r²SCAN+rVV10 run on TiO2 in the rutile structure with Sc on 2 of the Ti sites and 1 O site left vacant in 8 formula units, most stable of the arrangements considered, (001) epilayer, -2% equibiaxial strain, symmetry Imm2 (remark: not checked against measurements) finished: average length of the bonds to titanium = 1.904 Å, minimum bond length around Ti = 1.767 Å, Ti-site ECoN = 5.2, max. Ti displacement from ideal site = 0.39 Å, average length of the bonds to scandium = 2.088 Å, minimum bond length around Sc = 2.050 Å
HSE06 on r²SCAN geometries run on amorphous InGaZnO4 (a-InGaZnO4), Ga atom (bonded to 4 O; 3.92 Å from the defect) at interstitial H (charge -1; as H on metal; nearest metals Zn at 1.8 Å, Ga at 1.8 Å, In at 2.1 Å, In at 2.7 Å and Zn at 3.1 Å) (remark: such values missed their lab check; a learned potential made the glass; usually not the lowest form at this charge) finished: nuclear quadrupole coupling constant C_Q of ⁷¹Ga = -11.7 MHz
HSE run on wurtzite ZnO [P63mc], vacancy of Zn, charge +1, spin 3/2, about C3v symmetry, nucleus: Zn with 4 O at 1.94 to 2.00 Å, 2.0 Å from the atom with the most spin, mean of 6 alike (remark: the isotropic part lacks core polarization) finished: ⁶⁷Zn principal hyperfine coupling constant (smallest in magnitude) = -5.43 MHz, zinc-67 hyperfine interaction along the principal axis of intermediate coupling strength = -5.92 MHz, zinc-67 hyperfine interaction along the principal axis of strongest coupling = -7.49 MHz
r²SCAN ΔSCF run on monoclinic HfO2 [P2_1/c], defect pair of an oxygen interstitial and the hydrogen interstitial, charge -1, atom: O with 1 H at 0.97 Å, 3 Hf at 2.17 to 2.37 Å and 6 O at 2.29 to 2.61 Å, part of the defect (remark: such values missed their lab check) finished: O 1s BE shift referenced to the mean over O sites in the pristine host = 0.73 eV, initial-state O 1s binding-energy shift with respect to the O site average in the pristine crystal = 0.18 eV, screening contribution to the O 1s binding-energy shift vs. the oxygen site average in the pristine crystal = 0.55 eV
HSE06 (relaxed in HSE06) run on substitutional hydrogen on an oxygen site, H_O, in amorphous indium gallium zinc oxide (In:Ga:Zn = 1:3:6) (remark: a learned potential made the glass; not checked against measurements; leaves out levels buried in the valence band; some of its traps are shallow in r2SCAN, and may ionise in a larger cell) finished: SD over sites of the filled KS defect level, q = -1 = 0.41 eV
HSE run on LaPdSn2 [Cmcm], after r2SCAN structural relaxation, unit cell with a < c < b finished: ballistic conductance per unit area across the (001) plane = 0.450 ×10¹⁵ S/m², ballistic conductance per unit area across the (100) plane = 0.418 ×10¹⁵ S/m², ballistic conductance per unit area across the (010) plane = 0.286 ×10¹⁵ S/m², ballistic conductance per unit area across the (110) plane = 0.416 ×10¹⁵ S/m², ballistic conductance per unit area across the (101) plane = 0.422 ×10¹⁵ S/m², ballistic conductance per unit area across the (011) plane = 0.444 ×10¹⁵ S/m²
r²SCAN+rVV10 run on a shorted capacitor of tetragonal (P4mm) PbTiO3 (001) between Ir(001) electrodes, 17 cation planes thick, ending in PbO, fcc Ir strained to fit the film, abrupt single-domain model, at the interface that the polarization points away from (remark: not checked against measurements) finished: areal density of contacts between oxygen in the film and iridium in the electrode = 6.6 per nm², shortest distance from a film oxygen atom to an electrode iridium atom = 1.96 Å, mean separation of film O and electrode Ir atoms in contact across the interface = 1.96 Å, areal density of contacts between lead in the film and iridium in the electrode = 6.6 per nm², shortest distance from a film lead atom to an electrode iridium atom = 2.73 Å, mean separation of film Pb and electrode Ir atoms in contact across the interface = 2.73 Å
r²SCAN-D4//PBE0-D3(BJ) run on gas-phase reaction CH3CHCCCH2 → CH2CCCH + CH3 (remark: not checked against measurements) finished: 298 K enthalpy of reaction = 321.4 kJ mol⁻¹
r²SCAN run on antipolar orthorhombic (Pbca) ZrO2 with Al on 6.25% of the cation sites and Ta on 6.25% of the cation sites, stress-free, one quasi-random Zr28Al2Ta2O64 cell (remark: not checked against measurements) finished: shortest edge length of the pseudo-cubic unit cell = 5.008 Å, second-longest pseudocubic lattice parameter = 5.074 Å, max(a_pc, b_pc, c_pc) = 5.235 Å
HSE run on Cr on W's site beside a vacancy of S in free-standing monolayer 2H-WS2 (remark: not checked against measurements) finished: E_bind (neutral defects, positive means attraction) = 0.40 eV
B3LYP-D4/C-PCM with no outer waters run on aqueous [Zr(CHO2)(OH)3(H2O)2], distorted octahedral, singlet, ligand bound by 1 carboxyl O; ligand, in any protonation state: formate finished: bond length r(O-H) at the H bearing the most positive charge = 0.971 Å, vibrational ZPE = 281.8 kJ mol⁻¹, Zr coordination number = 6
r²SCAN+rVV10 run on wurtzite AlN with Mg on 12.5% of the cation sites and Mo on 4.17% of the cation sites, stress-free, one quasi-random Al40Mg6Mo2N48 cell, single domain (remark: not checked against measurements) finished: elastic stiffness coefficient c11 (Voigt notation) = 355 GPa, elastic stiffness coefficient c12 (Voigt notation) = 135 GPa, elastic stiffness coefficient c13 (Voigt notation) = 110 GPa, elastic stiffness coefficient c33 (Voigt notation) = 293 GPa, elastic stiffness coefficient c44 (Voigt notation) = 108 GPa
RPBE//rev-vdW-DF2 run on SiHF adsorbed on Mo(321) (remark: the same calculation in rev-vdW-DF2 missed its lab check) finished: reaction energy to form it from the gases HF, SiH4 and H2 = -2.73 eV
r²SCAN+rVV10 with PBEsol's Born charges and ε∞ run on rutile TiO2 with 1 Pb for Ti and 1 O vacancy in 12 formula units, lowest arrangement found, stress-free, space group Pm, the ideal rutile cell's axes a ≤ b, single domain at 0 K and fixed strain (remark: this method missed its lab check; the rutile cell is partly reconstructed; the rutile cell can't hold a distortion that may lower it; the cell is polar, so this may be a frozen ferroelectric's response; undoped rutile TiO2 comes out much too soft) finished: large-signal ε_r (E ∥ c, ±1 MV/cm) = 185, induced polarization at 1 MV/cm in the stiffer direction along the c axis = 12.99 μC cm⁻², stored energy density at 1 MV/cm along c (stiffer field polarity) = 6.35 J/cm³, P(1 MV/cm) − P(0) along c in the softer sense = 19.53 μC cm⁻², stored energy density W at E = 1 MV/cm (E ∥ c, softer sense) = 9.40 J/cm³
HSE run on 4H-SiC, defect pair of a carbon interstitial and a carbon interstitial, 4H polytype, charge +1, spin 1/2, about Cs symmetry, nucleus: C with 2 C at 1.32 to 1.39 Å and 1 Si at 1.78 Å, part of the defect and with the most spin finished: A_iso(¹³C) = 8.87 MHz, anisotropic ¹³C HFC A_aniso (A∥ = A_iso + 2A_aniso) = 26.5 MHz, Voronoi atomic spin population ρ = 0.209 electrons, spin-up minus spin-down s occupation in the atom's PAW sphere = 0.006 electrons, p-orbital spin population in the atom's PAW sphere = 0.142 electrons
PBEsol on r²SCAN geometries run on Al [Fm-3m], slip by 1/2[1-10] on (110) (remark: not checked against measurements) finished: unstable stacking fault energy γ_usf with relaxation only normal to the slip plane = 499 mJ/m²
rev-vdW-DF2 on r²SCAN+rVV10 geometries run on organosilicate glass (SiCOH) with two methyl groups to three Si (modelled as Si27C18O45H54), one CH4 molecule, at one cell's lowest site, centred 3.05 Å from the nearest atom of the undisturbed glass, closest contact H to H 2.53 Å (remark: not checked against measurements; the glass is a bond-switching model) finished: ΔE_sol (free gas → dissolved state, negative if exothermic) = -0.25 eV
r²SCAN+SOC run on YIr2Si2 [P4/nmm], relaxed using the r2SCAN functional finished: ballistic conductance per unit area across the (001) plane = 0.241 ×10¹⁵ S/m², ballistic conductance per unit area across the (100) plane = 0.542 ×10¹⁵ S/m², ballistic conductance per unit area across the (110) plane = 0.521 ×10¹⁵ S/m², ballistic conductance per unit area across the (101) plane = 0.523 ×10¹⁵ S/m², ballistic conductance per unit area across the (111) plane = 0.509 ×10¹⁵ S/m²
r²SCAN+rVV10 run on amorphous Al2O3 with 7.2 OH per nm², surface O atom (bonded to H and Al, and to Hf of the adsorbate; 0.1 Å below the adsorbate-free surface's top heavy atom) beside the adsorbed product of the step O-H* + HfCl4 → O-HfCl3* + HCl, coverage 0.90 per nm² (remark: one small patch, and a learned potential made the glass; the surface is metastable, as it has a lower form; the product may have lower forms) finished: r(O-H) = 0.96 Å, r(O-Al) = 1.82 Å, oxygen–hafnium bond distance to the adsorbate = 2.14 Å
r²SCAN run on amorphous 2:2:1 indium-gallium-zinc oxide, In atom (bonded to 6 O; to 5 O without the defect; 2.86 Å from the defect) at interstitial H (charge -1; as a hydroxyl; nearest metals Ga at 2.7 Å, In at 2.7 Å, In at 2.8 Å, In at 2.9 Å and In at 3.1 Å) (remark: not checked against measurements; a learned potential made the glass; metals trap two of the electrons, and in HSE06 such forms are almost never as stable as charge +1; without the cell's charged background, about 0.2 eV higher per unit of positive charge; with the core hole its sign may differ) finished: initial-state In 1s core-level binding energy shift relative to the In average in the defect-free film = 0.02 eV, change in the atom's initial-state In 1s binding energy on introducing the defect = 0.06 eV
ωB97M-V//r²SCAN+rVV10 run on hexagonal La2O3(0001) with no adsorbed species, reaction LaCl3(PMe3)* + PMe3(g) → LaCl3(PMe3)2* at a top La atom (originally bonded to 6 O), surface area of 1.20 nm² per cell (remark: not checked against measurements; a state may be metastable; the last uptake includes an O atom's return to its site) finished: reaction energy for uptake of the ligand = -0.51 eV
CCSD(T)//PBE0-D3(BJ) run on gas-phase reaction Ta(iPr)Cl4 → TaHCl4 + propene (remark: not checked against measurements; the saddle lies below the separated products) finished: ΔH^‡(298 K), single step = 97.6 kJ mol⁻¹
ωB97M-V//r²SCAN+rVV10 run on CoCl2 surface with (10-14) orientation, reaction Co* + 2 Cl* + 2 HI(g) → Co vacancy + CoI2(g) + 2 HCl(g) at a top Co atom (originally bonded to 5 Cl), surface area of 1.49 nm² per cell (remark: r2SCAN+rVV10 missed its lab check on which materials etch) finished: ΔE_overall per atom removed = 2.79 eV
ωB97M-V//ωB97X-D3(BJ) run on gas-phase dissociation B(tBu)Cl2⁻ → BCl2 + tBu⁻ (remark: not checked against measurements) finished: ΔE_diss(0 K) = 4.45 eV
r²SCAN-D4//ωB97X-D3(BJ) run on gas-phase ion-pair formation e⁻ + ZrF(NMe2)2 → ZrF(NMe2)⁺ + NMe2⁻ + e⁻ (remark: not checked against measurements) finished: thermochemical reaction threshold ΔE(0 K) = 9.51 eV
r²SCAN+rVV10 run on Be:Hf0.5Zr0.5O2 in the antipolar Pbca phase, 9.38 cation% Be, with compensating V_O on 4.69% of O sites, stress-free, Zr15Hf14Be3O61 SQS supercell, one configuration finished: mean atomic charge of Be from Bader analysis = 1.76 e, mean atomic charge of Hf from Bader analysis = 2.72 e, mean atomic charge of Zr from Bader analysis = 2.69 e, mean atomic charge of O from Bader analysis = -1.37 e
rev-vdW-DF2 run on Co(CO)3 adsorbed on Si-terminated CoSi2(111) (remark: some starts fell apart, so it may be short-lived) finished: net QTAIM charge on the adsorbate = -0.23 e, adsorbate-induced work function change, one adsorbate per 1.12 nm² = 0.14 eV, highest harmonic vibrational frequency of the adsorbate = 2028 cm^-1
r²SCAN + a Boltzmann-Landauer line model run on polycrystalline fcc Cu interconnect line with no liner, trench twice as deep as wide, 295 K, diffuse (p = 0) walls, grain length equal to conductor width (remark: not checked against measurements; some of the line model's inputs missed their lab checks; the grain boundaries' resistance may not be converged; the grain boundaries' resistance may depend on the cell) finished: resistance per unit length for a 8 nm wide trench = 779 Ω/μm, resistance per unit length for a 10 nm wide trench = 416 Ω/μm, resistance per unit length for a 15 nm wide trench = 135 Ω/μm, resistance per unit length for a 20 nm wide trench = 62.1 Ω/μm, resistance per unit length for a 50 nm wide trench = 5.89 Ω/μm
PBE0-D3(BJ)//ωB97X-D3(BJ) run on electron ionization of gaseous C2F5COF with neutral loss of CF2CFO to leave CF3⁺ and 2 free electrons, parent molecule: pentafluoropropionyl fluoride finished: thermochemical reaction threshold ΔE(0 K) = 12.36 eV
r²SCAN-D4//ωB97X-D3(BJ) run on the gas-phase ion-pair formation e⁻ + MoCl → Mo⁺ + Cl⁻ + e⁻ (remark: not checked against measurements) finished: thermochemical reaction threshold ΔE(0 K) = 7.67 eV
r²SCAN+rVV10 run on polar orthorhombic (Pca21) ZrO2 with Y on 3.12% of the cation sites and F on 1.56% of the anion sites, stress-free, Zr31YO63F SQS supercell, one configuration finished: cell volume per cation = 34.09 Å^3, ⟨δ_polar⟩ of the anions from fluorite sites = 0.287 Å
HSE run on V_O–N complex near the a-HfO2/a-InGaZn4O7 interface, d_int = 1.0 Å (in a-HfO2, from interface #1) (remark: one site in one model; a metastable level; the glass itself may hold the carrier; includes a wider rearrangement of the stack; this method missed its lab check) finished: thermodynamic transition level ε(+1/0) relative to the valence band maximum of amorphous InGaZn4O7 = 2.31 eV